Q: What does r2SCAN, calibrated give for Fe2SiO6 [P312] (element: Fe)?
A: The ⁵⁷Fe isomer shift is 0.13 mm/s.